First-principles data

## AlSCl7 [R3m]
r²SCAN+D4 results
computed electronic band gap: 2.57 eV

## Rb<sub>2</sub>OsRe<sub>2</sub>O<sub>12</sub> [I4<sub>1</sub>/a]
r2SCAN results
high-frequency dielectric constant: 2.44
min ω<sub>opt</sub>(Γ): 14 cm-1
maximum phonon frequency ω<sub>max</sub> at Γ (with NAC): 1024 cm-1

## Sc<sub>2</sub>NiB<sub>2</sub> [P-6m2]
r2SCAN results
ΔE<sub>f</sub>: -0.54 eV per atom

## Pb<sub>2</sub>(BO<sub>3</sub>)Br [P321]
r2SCAN results
magnetic moment: 0.00 μ_B/atom